[r²SCAN + Boltzmann transport] C-adsorbed OsAl(110) surface in the CsCl structure, 1 C atom per cell, 102 Å² surface cell (remark: this method missed its lab check on pure metals; the bare face reconstructs in this cell): diffuseness 1 - p of electron scattering (share of drift momentum lost, 0 if specular) = 0.652, added resistivity times thickness per surface of a thick film (averaged over current directions) = 7.14 μΩ cm nm, added resistivity times thickness per surface of a thick film (current along [001]) = 3.51 μΩ cm nm, added resistivity times thickness per surface of a thick film (current along [1-10]) = 10.76 μΩ cm nm, diffuse-scattering cross-section per defect = 7.5 Å², rise in resistivity times thickness over the clean surface's, scaled to one defect per nm² = 0.82 μΩ cm nm
[r²SCAN + Boltzmann transport] F/W(100) (bcc) with one F adatom per cell, 161 Å² surface cell (remark: this method missed its lab check; the bare face reconstructs in this cell): diffuseness 1 - p of electron scattering (share of drift momentum lost, 0 if specular) = 0.560, added resistivity times thickness per surface of a thick film = 10.89 μΩ cm nm, diffuse-scattering cross-section per defect = 21.4 Å², rise in resistivity times thickness over the clean surface's, scaled to one defect per nm² = 4.16 μΩ cm nm
[LAK + Boltzmann transport] D019 Al3Y(0001) roughened by 0.5 monolayer of its own atoms on random lattice sites, mean of 2 samples, 137 Å² surface cell (remark: the same calculation in r2SCAN missed its lab check on pure metals): diffuseness 1 - p of electron scattering (share of drift momentum lost, 0 if specular) = 0.687, added resistivity times thickness per surface of a thick film = 39.39 μΩ cm nm
[PBEsol + Boltzmann transport] Al-terminated θ-CuAl2(001) roughened by a half-monolayer strip of its own atoms between two straight steps, steps about 12.0 Å apart, 144 Å² surface cell (remark: the same calculation in r2SCAN missed its lab check on pure metals): diffuseness 1 - p of electron scattering (share of drift momentum lost, 0 if specular) = 0.668, added resistivity times thickness per surface of a thick film (averaged over current directions) = 12.67 μΩ cm nm, added resistivity times thickness per surface of a thick film (current along [010], parallel to the steps) = 10.40 μΩ cm nm, added resistivity times thickness per surface of a thick film (current along [100], across the steps) = 14.83 μΩ cm nm
[PBEsol + Boltzmann transport] F-adsorbed RuAl(110) surface in the CsCl structure, 1 F atom per cell, 101 Å² surface cell (remark: the same calculation in r2SCAN missed its lab check on pure metals): diffuseness 1 - p of electron scattering (share of drift momentum lost, 0 if specular) = 0.543, added resistivity times thickness per surface of a thick film (averaged over current directions) = 5.90 μΩ cm nm, added resistivity times thickness per surface of a thick film (current along [001]) = 1.98 μΩ cm nm, added resistivity times thickness per surface of a thick film (current along [1-10]) = 9.83 μΩ cm nm, diffuse-scattering cross-section per defect = 12.4 Å², rise in resistivity times thickness over the clean surface's, scaled to one defect per nm² = 1.35 μΩ cm nm
[PBEsol + Boltzmann transport] bcc Mo(110) roughened by 0.25 monolayer of its own atoms on random lattice sites, mean of 2 samples, 112 Å² surface cell (remark: the same calculation in r2SCAN missed its lab check): diffuseness 1 - p of electron scattering (share of drift momentum lost, 0 if specular) = 0.744, added resistivity times thickness per surface of a thick film (averaged over current directions) = 7.62 μΩ cm nm, added resistivity times thickness per surface of a thick film (current along [001]) = 8.80 μΩ cm nm, added resistivity times thickness per surface of a thick film (current along [1-10]) = 6.44 μΩ cm nm
[r²SCAN + Boltzmann transport] single Ti atom adsorbed on the fcc Cu(110) surface in each periodic cell, 108 Å² surface cell (remark: this method missed its lab check; a lower electronic state was found but not used): diffuseness 1 - p of electron scattering (share of drift momentum lost, 0 if specular) = 0.481, added resistivity times thickness per surface of a thick film (averaged over current directions) = 6.33 μΩ cm nm, added resistivity times thickness per surface of a thick film (current along [1-10]) = 5.03 μΩ cm nm, added resistivity times thickness per surface of a thick film (current along [001]) = 7.63 μΩ cm nm, diffuse-scattering cross-section per defect = 40.3 Å², rise in resistivity times thickness over the clean surface's, scaled to one defect per nm² = 5.30 μΩ cm nm
[PBEsol + Boltzmann transport] Si-terminated C11b WSi2(001) with a flat, clean surface, cut with its top layer 1.29 Å above the next (W) layer, primitive surface cell (remark: the same calculation in r2SCAN missed its lab check on pure metals): diffuseness 1 - p of electron scattering (share of drift momentum lost, 0 if specular) = 0.000, added resistivity times thickness per surface of a thick film = 0.02 μΩ cm nm, diffuseness 1 - p of electron scattering (share of drift momentum lost, 0 if specular) (before relaxation) = 0.000, added resistivity times thickness per surface of a thick film (if it were fully diffuse) = 53.19 μΩ cm nm
[PBEsol + Boltzmann transport] hcp Ru(0001) with one adsorbed Ru atom per cell, 101 Å² surface cell (remark: the same calculation in r2SCAN missed its lab check): diffuseness 1 - p of electron scattering (share of drift momentum lost, 0 if specular) = 0.509, added resistivity times thickness per surface of a thick film = 3.66 μΩ cm nm, diffuse-scattering cross-section per defect = 48.1 Å², rise in resistivity times thickness over the clean surface's, scaled to one defect per nm² = 3.46 μΩ cm nm
[r²SCAN + Boltzmann transport] C-adsorbed NiAl(110) surface in the CsCl structure, 1 C atom per cell, 93 Å² surface cell (remark: this method missed its lab check on pure metals): diffuseness 1 - p of electron scattering (share of drift momentum lost, 0 if specular) = 0.621, added resistivity times thickness per surface of a thick film (averaged over current directions) = 8.59 μΩ cm nm, added resistivity times thickness per surface of a thick film (current along [001]) = 4.35 μΩ cm nm, added resistivity times thickness per surface of a thick film (current along [1-10]) = 12.88 μΩ cm nm, diffuse-scattering cross-section per defect = 38.6 Å², rise in resistivity times thickness over the clean surface's, scaled to one defect per nm² = 5.35 μΩ cm nm
[LAK + Boltzmann transport] fcc Al(111) roughened by a two-layer-high mound of about one monolayer of its own atoms, 111 Å² surface cell (remark: the same calculation in r2SCAN missed its lab check): diffuseness 1 - p of electron scattering (share of drift momentum lost, 0 if specular) = 1.004, added resistivity times thickness per surface of a thick film = 9.71 μΩ cm nm
[r²SCAN + Boltzmann transport] fcc rhodium (110) surface with 16.3 oxygen atoms per square nanometer, deposited at random sites and annealed, mean of 2 samples, 123 Å² surface cell (remark: this method missed its lab check; a lower electronic state was found but not used): diffuseness 1 - p of electron scattering (share of drift momentum lost, 0 if specular) = 0.901, added resistivity times thickness per surface of a thick film (averaged over current directions) = 5.38 μΩ cm nm, added resistivity times thickness per surface of a thick film (current along [1-10]) = 4.25 μΩ cm nm, added resistivity times thickness per surface of a thick film (current along [001]) = 6.50 μΩ cm nm
[LAK + Boltzmann transport] CsCl-type IrAl(110) with one adsorbed Si atom per cell, 101 Å² surface cell (remark: the same calculation in r2SCAN missed its lab check on pure metals; a wider cell would probably scatter more): diffuseness 1 - p of electron scattering (share of drift momentum lost, 0 if specular) = 0.328, added resistivity times thickness per surface of a thick film (averaged over current directions) = 16.03 μΩ cm nm, added resistivity times thickness per surface of a thick film (current along [001]) = 6.39 μΩ cm nm, added resistivity times thickness per surface of a thick film (current along [1-10]) = 25.97 μΩ cm nm, diffuse-scattering cross-section per defect = 4.4 Å², rise in resistivity times thickness over the clean surface's, scaled to one defect per nm² = 2.14 μΩ cm nm
[LAK + Boltzmann transport] Al-terminated D022 Al3Nb(101) with a flat, clean surface, cut with its top layer 0.88 Å above the next (Nb) layer, primitive surface cell (remark: the same calculation in r2SCAN missed its lab check on pure metals): diffuseness 1 - p of electron scattering (share of drift momentum lost, 0 if specular) = 0.462, added resistivity times thickness per surface of a thick film (averaged over current directions) = 72.58 μΩ cm nm, added resistivity times thickness per surface of a thick film (current along [010]) = 41.54 μΩ cm nm, added resistivity times thickness per surface of a thick film (current along [10-1]) = 103.43 μΩ cm nm, diffuseness 1 - p of electron scattering (share of drift momentum lost, 0 if specular) (before relaxation) = 0.461, added resistivity times thickness per surface of a thick film (if it were fully diffuse) = 157.07 μΩ cm nm
[LAK + Boltzmann transport] MnP-type NiSi(010) capped with a thin melt-quenched SiC layer, layer of 44 atoms per nm², mean of 2 samples, 114 Å² surface cell (remark: the same calculation in r2SCAN missed its lab check on pure metals; a learned potential made the layer): diffuseness 1 - p of electron scattering (share of drift momentum lost, 0 if specular) = 0.912, added resistivity times thickness per surface of a thick film (averaged over current directions) = 19.83 μΩ cm nm, added resistivity times thickness per surface of a thick film (current along [100]) = 16.13 μΩ cm nm, added resistivity times thickness per surface of a thick film (current along [001]) = 23.53 μΩ cm nm
[PBEsol with spin–orbit coupling + Boltzmann transport] Al-terminated Os2Al3-type Os2Al3(001) with a flat, clean surface, cut with its top layer 1.26 Å above the next (Os) layer, primitive surface cell (remark: the same calculation in r2SCAN missed its lab check on pure metals): diffuseness 1 - p of electron scattering (share of drift momentum lost, 0 if specular) = 0.001, added resistivity times thickness per surface of a thick film = 0.02 μΩ cm nm, diffuseness 1 - p of electron scattering (share of drift momentum lost, 0 if specular) (before relaxation) = 0.001, added resistivity times thickness per surface of a thick film (if it were fully diffuse) = 11.04 μΩ cm nm